DFT results

an isolated pair of neutral Cr and Cs atoms, lowest electronic state found, head-on collision, by centre-of-mass energy | scalar-relativistic ωB97M-V (remark: not checked against measurements) | distance of closest approach (at 1 eV) 2.288 Å | distance of closest approach (at 3 eV) 2.044 Å | distance of closest approach (at 10 eV) 1.731 Å | distance of closest approach (at 30 eV) 1.438 Å | distance of closest approach (at 100 eV) 1.129 Å | distance of closest approach (at 300 eV) 0.872 Å
clean W(110), reaction Hf(NMe2)4 → C8H23HfN4* + H* (by C-H scission; Hf(NMe2)4 = tetrakis(dimethylamido)hafnium) at a full inhibitor layer of butyl(dimethylamino)dimethylsilane (bound by SiMe2(nBu)(NMe2) → SiC8H20N* + ½ H2; 2.0 per nm²), 1.48 nm² cell, gas at 10 Pa | transition-state theory on rev-vdW-DF2//r2SCAN+rVV10 (remark: not checked against measurements; an unconfirmed saddle; the inhibitors move aside, over an unknown barrier; with estimated vibrations) | Arrhenius activation energy of the reaction from the adsorbed state (250 °C) 1.41 eV | log10 of the rate constant of the reaction from the adsorbed state in s⁻¹ (250 °C) -5.1 | log10 of the reverse rate constant in s⁻¹ (250 °C) 7.7 | log10 of the reaction probability per collision (250 °C) -17.4
C2H4(ads) → 2 CH2(ads) on Rh(211) | harmonic transition-state theory on rev-vdW-DF2 (remark: this method missed its lab check on barriers) | log10 of the forward rate constant in s⁻¹ (200 °C) 1.7 | log10 of the forward rate constant in s⁻¹ (300 °C) 3.7 | log10 of the forward rate constant in s⁻¹ (400 °C) 5.1 | log10 of the backward rate constant in s⁻¹ (300 °C, per site at unit coverages) 5.1 | log10 of the reaction probability per collision from the gas (300 °C) 0.0
ditungsten nitride (W2N) (I4_1/amd, no. 141), Al randomly substituted for W, 6.2 per 100 lattice sites, or 9% of the W sites | PBEsol | typical distance from Al to the nearest Al 3.28 Å | typical distance from Al to the nearest N 2.01 Å | typical distance from Al to the nearest W 2.68 Å | typical distance from N to the nearest N 2.82 Å | typical distance from N to the nearest W 2.09 Å | typical distance from W to the nearest W 2.70 Å
gaseous ReI5, name: rhenium pentaiodide | ωB97M-V//ωB97X-D3(BJ) | ground-state spin multiplicity 3
a shorted capacitor of wurtzite Al0.67Sc0.33N (0001) between Ti-ended TiN(111) electrodes, 12 cation planes thick, ordered alloy with zigzag chains of the rarer cation, rock-salt TiN strained to fit the film, abrupt single-domain model | r2SCAN+rVV10 (remark: not checked against measurements) | lower principal strain of the electrode to fit the film (positive if tensile) -5.6 % | higher principal strain of the electrode to fit the film (positive if tensile) -5.1 %
C40 VSi2 (P6222) | rev-vdW-DF2 | harmonic enthalpy of formation at 298 K -0.439 eV/atom
SiH2N(C(CH3)(NCH(CH3)2))(CH(CH3)2) adsorbed on Ni/Si-terminated NiSi(010) (axes b < a < c) | rev-vdW-DF2 (remark: this method missed its lab check) | formation energy (against CH4(g), NH3(g), SiH4(g) and H2(g)) 3.88 eV
SiH(GeH3)F-H + H2O2 reaction (aqueous Si-H oxidation, cluster model of SiGe), 3 further explicit waters, etchant at 1 mol/L, multistep oxidation | LC-ωPBE-D3(BJ)/SMD//B3LYP-D4 (remark: this method missed its lab check) | Gibbs energy of the reactant complex relative to the separated reactants (25 °C) 24.2 kJ/mol | Gibbs energy of the intermediate relative to the separated reactants (adduct, 25 °C) 38.5 kJ/mol | Gibbs energy of the second transition state relative to the separated reactants (H-O forms, Si-H breaks and O-O breaks, 25 °C) 123.2 kJ/mol | Gibbs energy of the product complex relative to the separated reactants (25 °C) -426.3 kJ/mol
a regular O atom near the interface of amorphous Al2O3 on bixbyite In2O3(001), 3.1 Å into the amorphous Al2O3 from interface 2, total charge +1, reaction: O-H → H on another O, sought towards the channel's middle | HSE06 (remark: one path at one site in one model; may include a change elsewhere in the stack; the products have a lower arrangement; not checked against measurements) | reverse barrier 0.66 eV | reaction energy (final less initial state) -0.03 eV
4H-silicon carbide, S-on-C substitution complexed with O in an interstitial position, 4H polytype, charge 0, Cs symmetry, local vibrational mode: the 2nd highest of 2, in a phonon gap | HSE06 at r2SCAN's lattice (remark: its lab check passed, but had no case like this; the structure may be metastable in r2SCAN) | harmonic wavenumber 702 cm-1
reaction of [Fe(H2O)6]³⁺ with C4H4NO2⁻ in water to give [Fe(C4H5NO2)(OH)(H2O)4]²⁺ and H2O, ligand, in any protonation state: succinimidate | LC-ωPBE-D3(BJ)/SMD//B3LYP-D4 with no outer waters (remark: the same calculation in ωB97M-V/SMD missed its lab check; the method's mean absolute error on like measurements is 8.8 log units) | log10 of the binding constant at 25 °C 20.7
silicon (Si), Sb–vacancy pair (E center), net spin 1 μB at charge 0 and 0 μB at charge -1, in a metastable form at charge 0 | DD-r2SCAN (remark: the spin is unsure; may be a broken-symmetry spin state; it has rearranged away from the named sites; a lower electronic state was found; such values missed their lab check) | relaxation energy (charge 0, from the geometry of charge -1) 0.27 eV | relaxation energy (charge -1, from the geometry of charge 0) 0.53 eV
m-HfO2(001) with 7.6 bridging OH nm⁻², after F substitution of 3.8 OH nm⁻², 1.05 nm² cell | r2SCAN+rVV10 | mean Bader charge (added F bonded to 2 Hf) -0.77 e | mean F-Hf bond length (added F bonded to 2 Hf) 2.129 Å
β-silicon nitride (P6_3/m, no. 176), C-on-Si substitution complexed with a N vacancy defect, charge -2, spin 1/2, on the N site with 3 Si at a mean 1.74 Å, about C1 symmetry, nucleus: Si with 4 N at 1.73 to 1.76 Å, 2.9 Å from the atom with the most spin | r2SCAN on HSE06 geometries | net spin on the atom (in its Voronoi cell) 0.017 electrons
gas-phase dissociative ionization e⁻ + Co(C2Me2)(CO)(NO) → Co(C2Me2)(CO)⁺ + NO + 2 e⁻, C2Me2: 2-butyne | PBE0-D3(BJ)//ωB97X-D3(BJ) (remark: not checked against measurements) | thermochemical threshold energy at 0 K 8.22 eV